Calculated properties

4H-SiC, Ge_{Si}-V_{C} pair, in its lowest form at each charge by r²SCAN (remark: not checked against measurements) -> defect relaxation volume in charge state +1 at EF = E_VBM 1.4 Å^3, relaxation volume for q = +1, EF at the CBM 1.8 Å^3, dE_f/dε_∥ ((001) biaxial strain, tension positive, charge state +1, EF = E_VBM) -47 meV/%, strain derivative of the defect formation energy for uniaxial stress along [100] (tensile strain positive), charge state +1, EF at the VBM, minimum over defect orientations -35 meV/%, strain coefficient of the formation energy (tension positive) for uniaxial loading along [100] with free lateral relaxation, most positive over orientations, charge +1, Fermi level at EV 14 meV/%
Mo substituting for Cu at the Σ5 (310)[001] symmetric tilt grain boundary in θ-CuAl2, substituting for Cu on the boundary plane, one solute atom per 0.91 nm² by r²SCAN (remark: not checked against measurements; a lower, rearranged form isn't counted; may depend strongly on the coverage) -> energy of the segregated solute minus that of the solute on a substitutional site in bulk CuAl2 -0.12 eV
missing O atom at the (010) 180° domain wall of ferroelectric orthorhombic HfO2 (space group Pca2₁), with the tetragonal pattern kept and the polar layers in register, at -2% biaxial strain across the polar axis, charge +2, defect at (0.25, 0.75, 0.25) of the non-polar parent's cell, 3-fold O site, one defect per 52 Å² of wall by HSE06 on r2SCAN+rVV10 geometries (remark: not checked against measurements; the two domains differ here, though by symmetry they shouldn't; the periodic cell distorts the wall's potential step; the wall slides freely from some places; the wall is held partway through a step, so it depends on the defects' spacing; uncorrected for its images' field, which can attract the wall) -> energy of attraction between the defect and the domain wall (negative if they repel) 0.716 eV
interstitial In near the interface in model 2 of a-SiO2 on a-InGaZnO4, 2.3 Å into the amorphous InGaZnO4 from interface 1, bonded to 4 O at charge +3 by HSE06 (remark: one site in one model; shallow levels aren't counted; includes a wider rearrangement of the stack; the defect moves or rebonds away from this site) -> thermodynamically stable charge state for all Fermi levels in the gap of amorphous InGaZnO4 3 e
one Ar atom on free-standing graphene with a divacancy whose 4 rim atoms each carry one H by transition-state theory on r2SCAN+rVV10 (remark: not checked against measurements; rough, by a factor of ten or more; no tunnelling) -> base-10 logarithm of the membrane-crossing rate per opening in s⁻¹ from the gas phase at 1 bar and 25 °C -101.2, log₁₀ of the preexponential factor A in s⁻¹ for crossing the membrane, per opening, from gas at 25 °C and 1 bar 5.3, base-10 logarithm of the membrane-crossing rate per opening in s⁻¹ from the gas phase at 1 bar and 400 °C -41.6, log₁₀ of the preexponential factor A in s⁻¹ for crossing the membrane, per opening, from gas at 400 °C and 1 bar 5.5
Nb4N3 in I4/mmm, tetragonal, vacancy-mediated migration of molybdenum, on Nb's site, paired with a vacancy of Nb by r²SCAN (remark: this method missed its lab check) -> diffusion activation energy at constant vacancy concentration 3.53 eV
amorphous In-Ga-Zn oxide (In:Ga:Zn = 1:2:1), O atom (bonded to 2 Ga and 2 Zn; 2.81 Å from the defect) at interstitial H (charge +1; as a hydroxyl; nearest metals Zn at 2.2 Å, Zn at 2.6 Å, Ga at 2.7 Å, Ga at 2.8 Å and In at 2.9 Å) by r²SCAN (remark: such values missed their lab check; a learned potential made the glass) -> C_Q(¹⁷O) -2.54 MHz, asymmetry ηQ of the quadrupole coupling tensor 0.73
Zn3 cluster adsorbed on clean NiAl(110), lowest flat-lying form by r2SCAN+rVV10 -> min. d(Zn–Zn), intracluster 2.68 Å, min. distance to a surface nickel atom 2.33 Å, sum of the Bader charges of the cluster atoms 0.09 e, total Hirshfeld spin moment of the cluster 0.0 Bohr magnetons, adhesion energy relative to the free cluster frozen in its supported geometry (positive = bound) 4.58 eV
α-GaN, point defect Re_{Ga}, charge +1, spin 1/2, about Cs symmetry, nucleus: Ga with 4 N at 1.94 to 1.98 Å, 3.28 Å from the atom with the most spin, mean of 2 alike by PBEsol on HSE06 geometries (remark: the isotropic part lacks core polarization) -> A_iso(⁶⁹Ga) 48.8 MHz, b(⁶⁹Ga) (axial hf term, A∥ = a + 2b) 3.88 MHz
interstitial Sb in amorphous Ta2N, relaxed from the largest voids, mean over sites by r²SCAN (remark: this method missed its lab check; a learned potential made the glass; other atoms move most in some hops; an estimate, as the glass settled further at some sites; some hops don't start from their lowest state; single hops understate the barrier to diffusion) -> E_sol at the saddle point of the easiest hop, referenced to bulk Sb 2.76 eV
clean Ge(001)-(2×1), reaction Si3H8(g) → SiH(SiH3)2* + H* (dissociative adsorption; SiH(SiH3)2 goes to the Sn atom and H to the Ge atom) at neighbouring atoms of two dimers in one row (bare Ge and bare Sn), 2.56 nm² cell by transition-state theory on rev-vdW-DF2//r2SCAN+rVV10 (remark: r2SCAN+rVV10 missed its lab check on barriers; a state with two lone dangling bonds may have a lower, spin-polarized form) -> log10 of the rate in s⁻¹ per unoccupied site for gas-phase reactant at 1 Torr crossing the barrier at 300 °C -0.2, log10 of the rate in s⁻¹ per unoccupied site for gas-phase reactant at 1 Torr crossing the barrier at 400 °C -0.1, log10 of the rate in s⁻¹ per unoccupied site for gas-phase reactant at 1 Torr crossing the barrier at 500 °C 0.0, base-10 logarithm of the rate constant (s⁻¹) at 300 °C, with the adsorbed state as the initial state 7.3, base-10 logarithm of the rate constant (s⁻¹) at 400 °C, with the adsorbed state as the initial state 8.1, base-10 logarithm of the rate constant (s⁻¹) at 500 °C, with the adsorbed state as the initial state 8.7
V_O near the interfaces of a HfO2/SiO2 bilayer on Si(110), 0.8 Å into the amorphous SiO2 from interface 1, the upper (110) face of Si against SiO2, at a site bonded to 2 Si by TASK (remark: one site in one model; one charge is only metastable; the same calculation in HSE06 missed its lab check) -> trap energy ET − EV for the +2/+1 transition, referenced to the Si valence band -0.34 eV, trap energy ET − EV for the +1/0 transition, referenced to the Si valence band -0.44 eV
W2N in I41/amd, tetragonal, Zn_{i} diffusion by r²SCAN -> QTAIM (Bader) net atomic charge of Zn at the saddle point -0.42 e, transition-state zinc magnetic moment 0 Bohr magnetons, transition-state relaxation volume 24.1 Å^3, shortest Zn-W interatomic distance at the saddle point 2.31 Å, shortest Zn-N interatomic distance at the saddle point 2.35 Å
cubic Y2O3 in Ia-3, Si on Y's site next to a vacancy of O, charge +2, spin 1/2, on the Y site with 6 O at a mean 2.28 Å, about C1 symmetry, nucleus: Y with 5 O at 2.19 to 2.41 Å, 4.08 Å from the atom with the most spin by r2SCAN on HSE06 geometries -> local spin population from Voronoi analysis 0.225 electrons
N diffusion along the coincidence interface of Mo(110) with N-terminated TiN(111), matched at 14:13 surface cells, rotated by 0.8°, TiN strained by 0.2% and -2.7% by PBEsol (remark: the same calculation in r2SCAN missed its lab check; an idealized interface) -> segregation energy referenced to the solute's lowest-energy site in bulk Mo (negative values favor segregation) -1.69 eV
clean (10-10) facet of AlN, ordered monolayer of the amine C4H11N (R-NH2 → RNH2*, R = butyl), 4.32 molecules per nm², 2 per cell by rev-vdW-DF2 (remark: not checked against measurements; protons moved, so the layer isn't quite the equation's product) -> grafting energy per molecule from the vapour onto the ungrafted surface (favourable when negative) -2.69 eV, areal reaction energy ΔE/A (uncoated surface and gas as reference, ΔE < 0 favorable) -11.6 eV/nm²
H interstitial near the interfaces of a ZrO2/SiO2/Si(001) gate stack, 1.0 Å into the amorphous ZrO2 from interface 3, the second interface of SiO2 with ZrO2, bonded to 1 O at charge +1, bonded to 2 Zr at charge -1 by HISS (remark: one site in one model; the H stays a proton, with its electrons on the stack's own atoms; not converged with the cell's size; its depth differs with its charge; the same calculation in HSE06 missed its lab check) -> effective correlation energy U_eff at charge state 0 -2.69 eV
atomic Cl adsorbed on Si-terminated C54-TiSi2(111) precovered with 15.4 F per nm², 1.36 nm² cell by rev-vdW-DF2 (remark: the surface itself rearranges; the layer rearranges into a lower form than its reference; the layer has a lower arrangement that the search missed; may include a further rebuilding of the surface) -> shortest adsorbate-to-substrate Cl–Si bond distance 2.09 Å
2H-WSe2 (P63/mmc) with Zr on 4.17% of the W sites (6.7×10²⁰ cm⁻³), bulk layered crystal, periodic array of neutral dopants, at the undoped r2SCAN+rVV10 lattice, no spin-orbit coupling by r2SCAN on r2SCAN+rVV10 geometries (remark: not checked against measurements) -> E_VBM − EF (pristine host, rigid bands, equal hole concentration) 0.391 eV, DOS at the Fermi level in the rigid-band approximation (undoped host, same hole density) 8.7e+21 per eV per cm³
otherwise H-covered Si(111), reaction F* + H* → HF(g) (recombinative desorption) at two neighbouring top atoms (Si-F and Si-H), 1.15 nm² cell by HSE06-D3(BJ)//r2SCAN+rVV10 (remark: not checked against measurements) -> reaction energy ΔEr to the isolated products 3.17 eV
interstitial Ru in amorphous MgAl2O4, charge +1, mean over cells' lowest sites by r²SCAN (remark: a learned potential made the glass) -> QTAIM charge of Ru 0.59 e, total magnetisation 3 Bohr magnetons
an extra Co atom in borophosphosilicate glass with three B and two P to 14 Si, charge +1, mean over cells by DD-PBE0 on r2SCAN geometries (remark: not checked against measurements; the glass is a bond-switching model) -> diffusion barrier for 10 Å of travel starting at the global-minimum site 1.85 eV
a-In-Ga-O (cation ratio In:Ga = 3:1), O atom (bonded to 4 In; 3.50 Å from the defect) at an O vacancy holding two H (charge +2; as one H on metal and a hydroxyl; the missing O was bonded to 2 In and 2 Ga; nearest metals Ga at 1.8 Å, In at 2.4 Å, Ga at 2.4 Å, In at 2.4 Å and Ga at 3.4 Å) by LAK on r2SCAN geometries (remark: such values missed their lab check; a learned potential made the glass) -> C_Q(¹⁷O) 3.39 MHz
Mo-doped Σ7 (321)[-111] symmetric tilt grain boundary of fcc Rh, substituting for Rh, 1.23 solute atoms per nm² by LAK + Landauer transport (remark: the same calculation in r2SCAN missed its lab check on pure metals' clean boundaries; the solute hardly binds there; the solute's site lies off the boundary plane; may not be converged) -> solute-induced increase in specific grain boundary resistance 0.043 fΩ m², specific resistance (resistance × area) 0.538 fΩ m², average electron reflection coefficient 55.6 %, ballistic Landauer conductance per unit area 1.034 ×10¹⁵ S/m²